DFT results

When MgMnO2 (No. 123) is calculated with DFT (PBEsol) (remark: not the ground state), the average DOS within approximately ±0.2 eV of the Fermi level is 0.280 states/eV per atom, the average Fermi velocity is 3.290 10⁵ m/s, the spin polarisation near the Fermi level is -42.38 % and the largest on-site spin moment is 2.903 Bohr magnetons.

When Fe2PtNi (P2/m) is calculated with RPBE, the average DOS within approximately ±0.2 eV of the Fermi level is 0.890 states/eV per atom, the average Fermi velocity is 3.136 10⁵ m/s, the spin polarisation near the Fermi level is -62.56 % and the largest on-site spin moment is 2.874 Bohr magnetons.

When SrFe2HfO6 (No. 123) is calculated with DFT (PBE), the average DOS within approximately ±0.2 eV of the Fermi level is 0.528 states/eV per atom, the spin polarisation near the Fermi level is -59.39 % and the largest on-site spin moment is 1.882 Bohr magnetons.

When CaLaTi2O6 (No. 225) is calculated with optB88-vdW, the average DOS within approximately ±0.2 eV of the Fermi level is 0.271 states/eV per atom.

We ran WC on MoNi (No. 123) (biaxially strained by +1.6% in the (001) plane) and found that its average DOS within approximately ±0.2 eV of the Fermi level is 1.042 states/eV per atom and its average Fermi velocity is 3.872 10⁵ m/s.

We ran DFT-LDA on NbTiWSi6 (No. 3) and found that its average DOS within approximately ±0.2 eV of the Fermi level is 0.352 states/eV per atom.

We ran WC on HfZrCu (No. 107) and found that its average DOS within approximately ±0.2 eV of the Fermi level is 0.538 states/eV per atom and its average Fermi velocity is 4.077 10⁵ m/s.

When VWN2Se2 (No. 123) is calculated with r2SCAN+rVV10 (remark: doubtful: the average over energy may be far from the value at the Fermi level itself, and can even change the other way), the average DOS within approximately ±0.2 eV of the Fermi level is 0.397 states/eV per atom and the spin polarisation near the Fermi level is 8.96 %.

When NbAlB4 (Pmmm) (+2.4% biaxial strain in the (100) plane, other dimensions held) is calculated with DFT (PBE), the average DOS within approximately ±0.2 eV of the Fermi level is 0.234 states/eV per atom, the ΔE vs. the undeformed cell is 17.38 meV per atom and the average in-plane stress (tensile positive) is 12.34 GPa.

When Hf2ZrNbN4 (No. 156) (at p = 5 GPa) is calculated with DFT (PBEsol), the average DOS within approximately ±0.2 eV of the Fermi level is 0.471 states/eV per atom.

When LaNiAsO (No. 129) (at p = 4 GPa) is calculated with r2SCAN meta-GGA, the average DOS within approximately ±0.2 eV of the Fermi level is 0.382 states/eV per atom.

We ran r2SCAN meta-GGA on LaNiSnH2 (P63/mmc) (+1.5% uniaxial strain along [0001]) and found that its average DOS within approximately ±0.2 eV of the Fermi level is 0.342 states/eV per atom, its ΔE vs. the undeformed cell is 0.964 meV per atom and its applied uniaxial stress (σ > 0 for tension) is 1.263 GPa.

When ordered Ta0.5Nb0.5O2 (No. 65) (at p = 4 GPa) is calculated with AM05, the average DOS within approximately ±0.2 eV of the Fermi level is 0.454 states/eV per atom.

When L12 TaIr3 (Pm-3m) (+2.25% biaxial strain in the (001) plane) is calculated with r2SCAN meta-GGA, the average DOS within approximately ±0.2 eV of the Fermi level is 0.340 states/eV per atom, the average Fermi velocity is 6.288 10⁵ m/s, the ΔE vs. the undeformed cell is 26.80 meV per atom and the average in-plane stress (tensile positive) is 12.40 GPa.

We ran DFT (PBE) on Li2Fe2PAs (P4mm) (-0.75% uniaxial strain along [001]) and found that its average DOS within approximately ±0.2 eV of the Fermi level is 0.564 states/eV per atom.

When rutile RhO2 (uniaxially strained by +1.5% along [110]) is calculated with DFT (PBEsol), the average DOS within approximately ±0.2 eV of the Fermi level is 0.607 states/eV per atom, the ΔE vs. the undeformed cell is 2.761 meV per atom and the applied uniaxial stress (σ > 0 for tension) is 6.012 GPa.

When WN (P63mc) (+1.5% shear strain between [0001] and [1-100]) is calculated with DFT (PBE), the average DOS within approximately ±0.2 eV of the Fermi level is 0.689 states/eV per atom and the average Fermi velocity is 3.876 10⁵ m/s.

We ran DFT (PBEsol) on Ti2TaNbW4 (P2/m) and found that its average DOS within approximately ±0.2 eV of the Fermi level is 1.151 states/eV per atom, its isotropic shear modulus μ (Hill approximation) is 70.56 GPa and its Young's modulus (Voigt–Reuss–Hill average) is 192.1 GPa.

When AgAl (No. 166) is calculated with DFT (PBE), the average DOS within approximately ±0.2 eV of the Fermi level is 0.358 states/eV per atom.

When ZnGeSn2N4 (No. 82) (biaxially strained by -0.8% in the (001) plane) is calculated with DFT (PBEsol), the average DOS within approximately ±0.2 eV of the Fermi level is 0.178 states/eV per atom, the ΔE vs. the undeformed cell is 0.838 meV per atom and the average in-plane stress (tensile positive) is -0.947 GPa.

When AuAlO2 (No. 166) (at p = 6 GPa) is calculated with revPBE+D3(BJ) (remark: doubtful), the average DOS within approximately ±0.2 eV of the Fermi level is 0.028 states/eV per atom.

We ran rev-vdW-DF2 on PbCuO2 (No. 129) (biaxially strained by +1.6% in the (001) plane) and found that its average DOS within approximately ±0.2 eV of the Fermi level is 0.269 states/eV per atom, its ΔE vs. the undeformed cell is 5.501 meV per atom and its average in-plane stress (tensile positive) is 3.543 GPa.

We ran DFT (PBE) on Ga2NAs (R3m) and found that its average DOS within approximately ±0.2 eV of the Fermi level is 0.091 states/eV per atom.

We ran r2SCAN meta-GGA on WTaIrPt (No. 25) and found that its average DOS within approximately ±0.2 eV of the Fermi level is 0.642 states/eV per atom and its average Fermi velocity is 4.314 10⁵ m/s.

We ran DFT (PBEsol) on Pd2Ni2AuIn5 (No. 6) (+2% biaxial (001) strain at constant perpendicular cell length) (remark: doubtful) and found that its average DOS within approximately ±0.2 eV of the Fermi level is 0.423 states/eV per atom and its ΔE vs. the undeformed cell is 10.90 meV per atom.

We ran SCAN on SnIn2S2Te2 (I-4m2) and found that its average DOS within approximately ±0.2 eV of the Fermi level is 0.239 states/eV per atom.

We ran MS2 on NbWO4 (I-4m2) (+1.6% biaxial strain in the (001) plane) and found that its average DOS within approximately ±0.2 eV of the Fermi level is 0.255 states/eV per atom.

When a 2D sheet of MnNiSSe is calculated with DFT-LDA, the average DOS within approximately ±0.2 eV of the Fermi level is 0.519 states/eV per atom.

When a 2D sheet of FeBr2 (both in-plane lattice constants changed by +2%) is calculated with DFT (PBEsol), the average DOS within approximately ±0.2 eV of the Fermi level is 0.941 states/eV per atom, the spin polarisation near the Fermi level is -100 %, the largest on-site spin moment is 3.461 Bohr magnetons, the ΔE vs. the undeformed cell is 4.504 meV per atom and the average in-plane stress σ_2D (+ tensile, − compressive) is 0.934 N/m.

We ran DFT (PBEsol) on NdFeO3 (No. 221) (remark: not the ground state) and found that its average DOS within approximately ±0.2 eV of the Fermi level is 1.678 states/eV per atom, its spin polarisation near the Fermi level is 58.20 % and its largest on-site spin moment is 3.009 Bohr magnetons. As measured, NdFeO3 (orthorhombic perovskite, Pnma) has an ordered moment of 4.57 μB (powder, for Fe, neutron diffraction).

We ran PBE+D2 on ScNbSi2 (No. 38) and found that its average DOS within approximately ±0.2 eV of the Fermi level is 0.708 states/eV per atom and its average Fermi velocity is 3.250 10⁵ m/s.

We ran GFN1-xTB (tight binding) on Si2CGe (No. 31) (biaxially strained by -1.5% in the (001) plane) and found that its average DOS within approximately ±0.2 eV of the Fermi level is 0.074 states/eV per atom, its ΔE vs. the undeformed cell is 4.298 meV per atom and its average in-plane stress (tensile positive) is -2.847 GPa.